First-principles data

crystal, space group, system, method, remark, result
OH-terminated amorphous HfO2 (6.7 OH nm⁻²), -, "reaction O-H* + HfCp2Cl2 → O-Hf(C5H5)Cl2* + CpH (HfCp2Cl2 = dichlorobis(cyclopentadienyl)hafnium) at a full inhibitor layer of acetylacetone (enol) (bound by Hacac + OH* → C5H7O2* + H2O; 3.3 per nm²), 1.19 nm² cell, gas at 10 Pa", transition-state theory on optB88-vdW//r2SCAN+rVV10, "not checked against measurements; from a constrained structure, not a true saddle; one patch of a glass that a learned potential made; the final products' energy is unknown; with estimated vibrations", "log10 of net reaction events per site per second at 150 °C, disregarding competing reactions -40.0; log10 of net reaction events per site per second at 250 °C, disregarding competing reactions -32.8; log10 of net reaction events per site per second at 350 °C, disregarding competing reactions -27.9"
non-crystalline SiOCN with 11 atom % H (represented by Si40O40N18C10H14), -, "one NO molecule, at one cell's bottleneck, in a ring of 10 Si, 2 C, 2 N and 6 O atoms, centred 2.16 Å from the nearest atom of the undisturbed glass, closest contact N to O 2.30 Å", r2SCAN+rVV10, not checked against measurements; the glass is a bond-switching model; the search can miss sites where the gas takes an electron or reacts, "permeation barrier (highest point on the lowest-barrier path through the glass, relative to the free gas) 0.38 eV; percolation barrier for diffusion through the glass, measured from the deepest site 0.76 eV; change in the permeation barrier due to zero-point motion 0.05 eV"
otherwise H-covered 4H-SiC(000-1), -, "reaction SiH3CH3(g) → SiH2CH3* + H* (dissociative adsorption) at two neighbouring top atoms (bare C and bare C), 0.98 nm² cell", transition-state theory on rev-vdW-DF2//r2SCAN+rVV10, r2SCAN+rVV10 missed its lab check on barriers; a spin crossing wasn't calculated; its electronic state is in doubt, log10 of the reaction rate per free site in s⁻¹ from the gas at 1 Torr and 1100 °C 3.3; log10 of the reaction rate per free site in s⁻¹ from the gas at 1 Torr and 1350 °C 3.3; log10 of the reaction rate per free site in s⁻¹ from the gas at 1 Torr and 1600 °C 3.3
gas-phase ion-pair formation e⁻ + Ni(CNMe) → Ni⁺ + CNMe⁻ (as loosely held pieces) + e⁻, -, CNMe: methyl isocyanide, B2GP-PLYP-D3(BJ)//ωB97X-D3(BJ), not checked against measurements, thermochemical threshold Eth(0 K) 10.43 eV
substrate-free 1L 2H-MoTe2 containing an intralayer Te interstitial, -, -, r2SCAN+rVV10, such values missed their lab check, "transition level ε(2+/+) measured from the VBM -0.28 eV; transition level ε(2+/+) measured down from the CBM 1.45 eV; Fermi-level position of the +2/+1 charge-state transition, with the vacuum level as zero -5.35 eV"
"adsorbed atomic Cl on (2×1) Si(100) in which every dimer has one NH2 at one end and one H at the other, the NH2 ends all on the same side of the row", -, coverage 0.85 per nm², r2SCAN+rVV10, "a self-trapped state could be lower; the gap nearly closes, so it's sensitive to the cell and method; a bond of the surface opens", adsorption-induced vacuum level shift 0.05 eV; size of the Hirshfeld-partitioned spin moment on the adsorbed species 0.03 μ_B
formation of Hhfac* and HCOO* from hfac* and HCOOH* on Rh(111), -, "Hhfac: hexafluoroacetylacetone (enol), hfac: hexafluoroacetylacetonate", RPBE//rev-vdW-DF2, a lower minimum lies just before the saddle, activation barrier with respect to the separately adsorbed reactants 0.15 eV
the reaction cyclo[C(CH2CH3)(SiCl3)CHCHCHCH]* → (EtCp)* + SiCl3* on Ru/Si-terminated CsCl-type RuSi(110), -, -, optB88-vdW//rev-vdW-DF2, not checked against measurements, reaction energy for separately adsorbed reactants and products -1.41 eV
"amorphous Si36N22C28H54 (SiCN:H, [H] = 39 at.%)", -, "reaction Si-N + H2 → Si-H + H-N of one molecule with one Si-N bond, at one 1.77 Å bond picked for a low product, with the attacked Si bonded to 1 H, 1 N and 2 C, and the leaving N to 1 H and 2 Si at angles of 114° and 121° to the bond", PBE0-D3(BJ) on r2SCAN+rVV10 geometries, the same calculation in r2SCAN+rVV10 missed its lab check on reaction energies; the glass is a bond-switching model, "energy of reaction from the separated gas molecule and glass, negative when energetically favored -0.90 eV"
MoO2I2* → MoOI2* + O* on the Si-terminated Mo5Si3(110) surface, -, -, RPBE//rev-vdW-DF2, it probably has a faster way to split, energy barrier for the surface reaction from the adsorbed initial state 0.48 eV; transition-state energy relative to the gas-phase reactant -1.02 eV
"Ga2O3(010) (β phase, bare surface)", -, "ligand transfer O* + NbF5 → O-NbF4* + F*, which hands F to a top Ga atom (originally bonded to 3 O), 1.37 nm² cell", r2SCAN+rVV10, "not checked against measurements; a ligand has nearly transferred in the adsorbed state; the surface is metastable, as it has a lower form", adsorption energy of the unreacted molecule (negative = exothermic) -3.67 eV
gaseous Ir(MeCp)⁺, -, "doublet, cation of: (methylcyclopentadienyl)iridium", ωB97X-D3(BJ), -, ZPE 3.034 eV
reaction CH2CHO(g) + e⁻ → CHCHO(g) + H⁻(g), -, parent molecule: vinoxy radical, CCSD(T)//ωB97X-D3(BJ), "not checked against measurements; a species has a lower, rearranged form", thermochemical threshold Eth(0 K) 3.96 eV
gaseous IrMe2, -, name: dimethyliridium, CCSD(T)//ωB97X-D3(BJ), not checked against measurements; a ground state's spin is unsure, adiabatic electron affinity EA_ad 1.18 eV; vertical detachment energy (VDE) of the anion 1.14 eV
"freestanding Hf0.5Zr0.5O2 membrane with (111) faces and 3 cation layers, derived from the centrosymmetric Pbcn polymorph", -, "indexed on a 4.9 × 5.7 × 5.2 Å cell, Hf and Zr in alternate planes, bare", one-shot HSE06 on r2SCAN+rVV10 orbitals and geometries, this method missed its lab check; it may have no barrier to the lower form; only metastable; the k-mesh can miss a band edge, ionization energy (IE) from the bulk VBM to the higher of the two faces' vacuum levels 8.52 eV; depth of the bulk valence band maximum below the lower of the two surface vacuum levels 8.42 eV
dissociation of gaseous GeH3(NCO) into GeH3 and NCO, -, -, B2GP-PLYP-D3(BJ)//ωB97X-D3(BJ), not checked against measurements, 0 K bond dissociation energy 4.31 eV
ruthenium aluminide (RuAl), Pm-3m, migration of the C interstitial, PBEsol + harmonic transition-state theory on rescaled r2SCAN geometries and vibrations, not checked against measurements, log10 of the diffusion coefficient in m²/s at 100 °C -29.3; log10 of the diffusion coefficient in m²/s at 400 °C -19.0; log10 of the diffusion coefficient in m²/s at 800 °C -14.1; apparent activation energy of the diffusion coefficient at 400 °C 1.72 eV; log₁₀[D₀/(m² s⁻¹)] at 400 °C -6.1
rutile tin dioxide, P42/mnm, W substitutional on Sn (WSn), r2SCAN with HSE06 band edges, a further charge may be stable, highest stable defect charge state 2 e; lowest stable charge state 1 e
antiparallel bilayer PtS2 sliding from AbC AcB to AbC BaC stacking, -, "under a vertical pressure of 2 GPa, sites lettered from the bottom, anions in capitals", DFT (LDA), not checked against measurements, "fixed lattice constant (a = a_monolayer) 3.519 Å; Δ(V_vac,top − V_vac,bottom) -334.0 mV; reversible 2D polarisation P⊥ (half the absolute change in perpendicular dipole moment per unit area) 1.479 pC/m; sliding energy barrier 47.37 meV per unit cell; area-normalized sliding barrier 4.419 meV/Å^2; maximum interlayer shear stress 1094 MPa"
reaction Al(C2H5)2(Cp)* → Al(C2H5)2* + (Cp)* on Al/Rh-terminated RhAl(110), -, -, rev-vdW-DF2, this method puts whole depositions too far uphill, reaction energy for separately adsorbed reactants and products 0.10 eV
bare Mo(110) slab, -, "reaction MoO2Cl2 → MoOCl2* + O* at a full inhibitor layer of butanal (bound by butanal → C4H7O* + ½ H2; 5.9 per nm²), 1.54 nm² cell", r2SCAN+rVV10, "not checked against measurements; from a constrained structure, not a true saddle; the top may be a constrained point on the way into the layer", "transition-state level, with the zero of energy at the separated reactants 0.47 eV; ETS(inhibited) − ETS(uninhibited), each at its best site 5.64 eV"
diamond-cubic germanium, Fd-3m, "complex formed by S on a lattice site and Sb on a lattice site (SGe–SbGe), at the measured lattice, charge +1, C3v symmetry, local vibrational mode: the only one, 2-fold degenerate", DFT-r2SCAN, -, mode kinetic energy fraction on the defect S 0.52; fraction of the mode's kinetic energy on a Ge atom 2.39 Å from the defect's S atom (largest fraction among 3 such atoms) 0.08; mode KE fraction on one Ge at 2.39 Å from defect S (2nd highest of 3 values) 0.08; 3rd highest kinetic energy distribution (KED) fraction among the 3 germanium atoms 2.39 Å from the defect's sulfur 0.08
non-crystalline InGaZnO4 formed by cooling at 3 kelvin per picosecond, -, "O atom (bonded to 3 In and 1 Ga at 1.85 to 2.29 Å), defect-free, quenched sample 5", HSE06 on r2SCAN geometries, such values missed their lab check; a learned potential made the glass, ¹⁷O NMR quadrupolar coupling parameter C_Q 3.08 MHz
unmodified gold (111), -, "ordered monolayer of the thiol C4H10S (R-SH → RS* + ½ H2, R = butyl), 4.58 molecules per nm², 1 per cell", rev-vdW-DF2, this kind of calculation missed its lab check; without the metal adatoms that real thiolates bind; such changes were mostly too negative; without the herringbone reconstruction, ΔΦ -1.49 eV